DFT results

DFT-LDA run on antipolar orthorhombic Pbca ZrO2 with an indium cation fraction of 12.5% and a compensating oxygen-vacancy concentration of 3.12% of O sites, cell and ions relaxed to zero stress, single Zr28In4O62 SQS cell (remark: not checked against measurements) finished: energy relative to the polar orthorhombic Pca2_1 phase = -4.1 meV per formula unit
HSE06 on r²SCAN+rVV10 geometries run on tetragonal P42/nmc HfO2 with B substituting 12.5% of the cation sites and charge-compensating vacancies on 3.12% of the O sites, cell and ions relaxed to zero stress, single Hf28B4O62 SQS cell (remark: the same calculation in r2SCAN+rVV10 missed its lab check; the tetragonal cell is distorted, and is tetragonal only on average) finished: energy relative to the polar orthorhombic Pca2_1 phase = 90.6 meV per formula unit
r²SCAN+rVV10 run on tetragonal (P42/nmc) HfO2 with Al on 3.12% of the cation sites and F on 1.56% of the anion sites, stress-free, one quasi-random Hf31AlO63F cell (remark: this method missed its lab check; the tetragonal cell is distorted, and is tetragonal only on average) finished: energy relative to the polar orthorhombic Pca2_1 phase = 55.9 meV per formula unit
DFT-LDA run on antipolar orthorhombic Hf0.5Zr0.5O2 (space group Pbca) in which yttrium and germanium substitute for 12.5% and 6.25% of the cations, respectively, and 3.12% of the oxygen sites are left empty to compensate, cell and ions relaxed to zero stress, single Hf13Zr13Y4Ge2O62 SQS cell (remark: not checked against measurements) finished: energy relative to the polar orthorhombic Pca2_1 phase = 3.5 meV per formula unit
r²SCAN run on monoclinic (P21/c) Hf0.5Zr0.5O2 with La on 3.12% of the cation sites and Ta on 3.12% of the cation sites, stress-free, one quasi-random Hf15Zr15LaTaO64 cell (remark: not checked against measurements) finished: energy relative to the polar orthorhombic Pca2_1 phase = -45.5 meV per formula unit
r²SCAN run on centrosymmetric orthorhombic (Pbcn) HfO2 with Al dopants on 6.25% and Nb dopants on 6.25% of the metal sites, cell and ions relaxed to zero stress, single Hf28Al2Nb2O64 SQS cell (remark: not checked against measurements) finished: energy relative to the polar orthorhombic Pca2_1 phase = -11.8 meV per formula unit
r²SCAN run on antipolar orthorhombic Pbca ZrO2 with an yttrium cation fraction of 18.8% and a compensating oxygen-vacancy concentration of 4.69% of O sites, cell and ions relaxed to zero stress, single Zr26Y6O61 SQS cell (remark: not checked against measurements; the polar phase is strongly distorted; a more distorted form of the stress-free polar phase is lower; the antipolar phase is strongly distorted; a more distorted form of the stress-free antipolar phase is lower) finished: energy relative to the polar orthorhombic Pca2_1 phase = -8.8 meV per formula unit
r²SCAN+rVV10 run on tetragonal P42/nmc ZrO2 with Gd substituting 6.25% of the cation sites and charge-compensating vacancies on 1.56% of the O sites, cell and ions relaxed to zero stress, single Zr30Gd2O63 SQS cell (remark: this method missed its lab check) finished: energy relative to the polar orthorhombic Pca2_1 phase = -2.6 meV per formula unit
DFT-LDA run on monoclinic (P21/c) Hf0.5Zr0.5O2 with Al on 3.12% of the cation sites, Ga on 3.12% of the cation sites and compensating vacancies on 1.56% of the O sites, stress-free, one quasi-random Hf15Zr15AlGaO63 cell (remark: not checked against measurements) finished: energy relative to the polar orthorhombic Pca2_1 phase = -41.2 meV per formula unit
GGA-PBEsol run on monoclinic (P21/c) ZrO2 with La on 3.12% of the cation sites, Y on 3.12% of the cation sites and compensating vacancies on 1.56% of the O sites, stress-free, one quasi-random Zr30LaYO63 cell (remark: not checked against measurements) finished: energy relative to the polar orthorhombic Pca2_1 phase = -34.4 meV per formula unit
GGA-PBEsol run on Y,Sc-codoped m-ZrO2 (P21/c), 6.25% Y and 6.25% Sc per cation site, compensating V_O on 3.12% of O sites, cell and ions relaxed to zero stress, single Zr28Y2Sc2O62 SQS cell (remark: not checked against measurements; a more distorted form of the stress-free polar phase is lower) finished: energy relative to the polar orthorhombic Pca2_1 phase = -42.7 meV per formula unit
r²SCAN run on Pbcn-phase HfO2 with La substituting 6.25% of the cations, compensated by O vacancies at 1.56% of O sites, cell and ions relaxed to zero stress, single Hf30La2O63 SQS cell (remark: not checked against measurements) finished: energy relative to the polar orthorhombic Pca2_1 phase = 36.4 meV per formula unit
r²SCAN run on tetragonal (P42/nmc) ZrO2 with Gd on 6.25% of the cation sites and F on 3.12% of the anion sites, stress-free, one quasi-random Zr30Gd2O62F2 cell (remark: the same calculation in r2SCAN+rVV10 missed its lab check) finished: energy relative to the polar orthorhombic Pca2_1 phase = 27.6 meV per formula unit
r²SCAN run on Sc-doped t-ZrO2 (P42/nmc) with 6.25% cation substitution, 1.56% charge-compensating and 1.56% uncompensated O vacancies per O site, cell and ions relaxed to zero stress, single Zr30Sc2O62 SQS cell (remark: the same calculation in r2SCAN+rVV10 missed its lab check) finished: energy relative to the polar orthorhombic Pca2_1 phase = 10.5 meV per formula unit
HSE06 on r²SCAN+rVV10 geometries run on (La,Ga):ZrO2, tetragonal P42/nmc, 3.12% La plus 3.12% Ga cation-site substitution with compensating vacancies on 1.56% of O sites, cell and ions relaxed to zero stress, single Zr30LaGaO63 SQS cell (remark: the same calculation in r2SCAN+rVV10 missed its lab check) finished: energy relative to the polar orthorhombic Pca2_1 phase = -11.1 meV per formula unit
r²SCAN+rVV10 run on baddeleyite-type HfO2 (P21/c) containing compensating V_O on 1.56% of the O sublattice and 6.25% Y (cation basis) that fills in turn neighboring cation planes whose normal is the polar phase's b axis, fully relaxed Hf30Y2O63 supercell (remark: not checked against measurements) finished: energy relative to the polar orthorhombic Pca2_1 phase = -36.4 meV per formula unit
r²SCAN run on tetragonal (P42/nmc) ZrO2 with Lu on 12.5% of the cation sites and Nb on 12.5% of the cation sites, stress-free, one quasi-random Zr24Lu4Nb4O64 cell (remark: the same calculation in r2SCAN+rVV10 missed its lab check) finished: energy relative to the polar orthorhombic Pca2_1 phase = -6.5 meV per formula unit
DFT-LDA run on m-phase ZrO2 (P21/c) with a titanium content of 9.38% of all cations, cell and ions relaxed to zero stress, single Zr29Ti3O64 SQS cell (remark: not checked against measurements) finished: energy relative to the polar orthorhombic Pca2_1 phase = -44.5 meV per formula unit
r²SCAN run on tetragonal (P42/nmc) HfO2 with Gd on 3.12% of the cation sites and Nb on 3.12% of the cation sites, stress-free, one quasi-random Hf30GdNbO64 cell (remark: the same calculation in r2SCAN+rVV10 missed its lab check) finished: energy relative to the polar orthorhombic Pca2_1 phase = 68.1 meV per formula unit
GGA-PBEsol run on monoclinic (P21/c) Hf0.5Zr0.5O2 with La on 12.5% of the cation sites, Si on 6.25% of the cation sites and compensating vacancies on 3.12% of the O sites, stress-free, one quasi-random Hf13Zr13La4Si2O62 cell (remark: not checked against measurements) finished: energy relative to the polar orthorhombic Pca2_1 phase = 6.1 meV per formula unit
r²SCAN+rVV10 run on antipolar orthorhombic (Pbca) ZrO2 where Ge occupies 3.12% of the cation sites and uncompensated vacancies occupy 3.12% of the O sites, cell and ions relaxed to zero stress, single Zr31GeO62 SQS cell (remark: not checked against measurements) finished: energy relative to the polar orthorhombic Pca2_1 phase = -1.4 meV per formula unit
r²SCAN run on m-phase Hf0.5Zr0.5O2 (P21/c), W dopant at 6.25% of cation sites, compensating cation vacancies at 3.12% of cation sites, cell and ions relaxed to zero stress, single Zr15Hf14W2O64 SQS cell (remark: not checked against measurements) finished: energy relative to the polar orthorhombic Pca2_1 phase = -46.7 meV per formula unit
r²SCAN run on monoclinic Hf0.5Zr0.5O2, space group P21/c, doped with boron (12.5% of cation sites) and containing 3.12% compensating oxygen vacancies, cell and ions relaxed to zero stress, single Hf14Zr14B4O62 SQS cell (remark: not checked against measurements) finished: energy relative to the polar orthorhombic Pca2_1 phase = -67.8 meV per formula unit
GGA-PBEsol run on antipolar orthorhombic Pbca ZrO2 with an antimony cation fraction of 12.5% and a compensating oxygen-vacancy concentration of 3.12% of O sites, cell and ions relaxed to zero stress, single Zr28Sb4O62 SQS cell (remark: not checked against measurements) finished: energy relative to the polar orthorhombic Pca2_1 phase = 15.0 meV per formula unit
r²SCAN+rVV10 run on (Y,Gd):HfO2, tetragonal P42/nmc, 3.12% Y plus 3.12% Gd cation-site substitution with compensating vacancies on 1.56% of O sites, cell and ions relaxed to zero stress, single Hf30YGdO63 SQS cell (remark: this method missed its lab check) finished: energy relative to the polar orthorhombic Pca2_1 phase = 41.5 meV per formula unit
HSE06 on r²SCAN+rVV10 geometries run on monoclinic Hf0.5Zr0.5O2, space group P21/c, with Gd on 12.5% and Ta on 12.5% of cation sites, cell and ions relaxed to zero stress, single Hf12Zr12Gd4Ta4O64 SQS cell (remark: not checked against measurements) finished: energy relative to the polar orthorhombic Pca2_1 phase = -39.6 meV per formula unit
DFT-LDA run on antipolar Hf0.5Zr0.5O2 (orthorhombic, Pbca, No. 61) with site occupancies of 6.25% V (cation) and 3.12% N (anion), cell and ions relaxed to zero stress, single Hf15Zr15V2O62N2 SQS cell (remark: not checked against measurements) finished: energy relative to the polar orthorhombic Pca2_1 phase = -11.0 meV per formula unit
r²SCAN+rVV10 run on Gd,Sc-codoped m-ZrO2 (P21/c), 3.12% Gd and 3.12% Sc per cation site, compensating V_O on 1.56% of O sites, cell and ions relaxed to zero stress, single Zr30GdScO63 SQS cell (remark: not checked against measurements) finished: energy relative to the polar orthorhombic Pca2_1 phase = -29.9 meV per formula unit
GGA-PBEsol run on Pbcn-phase HfO2 with Sb substituting 18.8% of the cations, compensated by O vacancies at 4.69% of O sites, cell and ions relaxed to zero stress, single Hf26Sb6O61 SQS cell (remark: not checked against measurements) finished: energy relative to the polar orthorhombic Pca2_1 phase = 41.9 meV per formula unit
GGA-PBEsol run on monoclinic (P21/c) HfO2 with Al on 12.5% of the cation sites and compensating vacancies on 3.12% of the O sites, with the dopants filling adjacent cation planes in turn, normal to the polar phase's a axis, fully relaxed Hf28Al4O62 supercell (remark: not checked against measurements) finished: energy relative to the polar orthorhombic Pca2_1 phase = -72.9 meV per formula unit
r²SCAN+rVV10 run on tetragonal (P42/nmc) HfO2 with La on 6.25% of the cation sites and W on 3.12% of the cation sites, stress-free, one quasi-random Hf29La2WO64 cell (remark: this method missed its lab check; the tetragonal cell is distorted, and is tetragonal only on average) finished: energy relative to the polar orthorhombic Pca2_1 phase = 38.0 meV per formula unit
GGA-PBEsol run on Sn:HfO2, monoclinic P21/c, with Sn on 3.12% of cation sites and uncompensated V_O on 3.12% of O sites, cell and ions relaxed to zero stress, single Hf31SnO62 SQS cell (remark: not checked against measurements) finished: energy relative to the polar orthorhombic Pca2_1 phase = -63.4 meV per formula unit